Calculated properties

Crystal & Space group & Functional & Result \\
\hline
C$_{12}$H$_{8}$N$_{4}$NiO$_{2}$ & P2$_{1}$/c, #14 & r2SCAN+rVV10 & second-order elastic constant C$_{46}$ 20.2 GPa \\
BaCa$_{2}$In$_{6}$O$_{12}$ & P$\bar{6}$, #174 & r²SCAN & electron DOS effective mass 0.28 m0; N$_{c}$ at 300 K 3.7e+18 per cm³; CB1–CB2 separation 1.10 eV; effective mass of holes 5.0 m0; hole DOS effective mass 11 m0; 300 K effective density of valence-band states N$_{V}$ 9.4e+20 per cm³ \\
RaPd$_{2}$S$_{4}$ & P2$_{1}$/m, #11 & r2SCAN with spin–orbit coupling & VB spin splitting 0.00 meV; valence-band spin-splitting strength α$_{v}$ 0.00 eV Å; spin-splitting energy ΔE (CB) 0.00 meV; conduction-band spin-splitting coefficient α 0.00 eV Å \\
C$_{19}$H$_{16}$N$_{2}$OS & P1, #1 & r2SCAN+rVV10 & second-order elastic constant C$_{11}$ 14.9 GPa; second-order elastic constant C$_{12}$ 8.5 GPa; second-order elastic constant C$_{13}$ 9.6 GPa; second-order elastic constant C$_{22}$ 21.9 GPa; second-order elastic constant C$_{23}$ 7.9 GPa; second-order elastic constant C$_{33}$ 21.4 GPa \\
gamma-Y2Si2O7 & P21/c & r²SCAN & second-order elastic constant C$_{46}$ -31.8 GPa \\
Na$_{2}$CaUTe$_{4}$ & P2/m, #10 & r2SCAN+rVV10 & size of the spin moment per uranium atom with spin-orbit interaction included 2.05 μB; total spin moment (SOC included) 1.93 μB per formula unit \\
WRu$_{3}$Ga$_{2}$ & P4/mmm, #123 & r²SCAN & small-sphere absorption in water over the 400–700 nm range 9.3 μm²/μm³; small-sphere absorption in water over the 700–1350 nm range 5.2 μm²/μm³ \\
CrFe2Pt & P4/mmm & r²SCAN & saturation magnetisation μ_0M_s 0.43 T; spin polarization of the density of states at the Fermi level -72 % \\